At the LAK + defect scattering theory level, O at a vacancy of Au near Au on Al's site in cubic AuAl2 [Fm-3m, cubic] (remark: not checked against measurements; spin-orbit coupling would change it) shows a residual resistivity increase per at.% of defects, dilute limit of 19.3 μΩ cm per at.%.
According to PBEsol + defect scattering theory, P on Si's site near Si on Ti's site in orthorhombic TiSi2 [Fddd, orthorhombic] (lattice parameters ordered a < b < c) (remark: not checked against measurements; another form has nearly the same energy) has an orientationally averaged specific residual resistivity (dilute limit) of 26.1 μΩ cm per at.%.
According to LAK + defect scattering theory, F at a vacancy of Cu near Cu on Al's site in monoclinic CuAl [C2/m, monoclinic] (substituting one 2d Al atom, β = 125°) (remark: not checked against measurements; another form has nearly the same energy) has an orientationally averaged specific residual resistivity (dilute limit) of 20.7 μΩ cm per at.%.
At the PBEsol + defect scattering theory level, off-center O on the Si site in orthorhombic NiSi [Pnma, orthorhombic] (remark: not checked against measurements) shows an orientationally averaged specific residual resistivity (dilute limit) of 27.0 μΩ cm per at.%.
According to RPBE + defect scattering theory, the F_i-V_Cu complex in tetragonal CuAl2 [I4/mcm, tetragonal] (in a hole beside the vacant site) (remark: not checked against measurements; another form has nearly the same energy) has an orientationally averaged specific residual resistivity (dilute limit) of 6.76 μΩ cm per at.%.
According to RPBE + defect scattering theory, interstitial C next to a vacancy of Al in Al3V [I4/mmm] (vacancy on the 4d Al site, D022 structure) (remark: not checked against measurements; only the initial slope, as a whole at.% may add far less) has an orientationally averaged specific residual resistivity (dilute limit) of 95.9 μΩ cm per at.%.
According to PBEsol + defect scattering theory, the N_i-V_Ru complex in orthorhombic Ru2Si [Pnma, orthorhombic] (Ru vacancy at Wyckoff 4c, nearest Si neighbor at 2.45 Å) (remark: not checked against measurements) has an orientationally averaged specific residual resistivity (dilute limit) of 50.1 μΩ cm per at.%.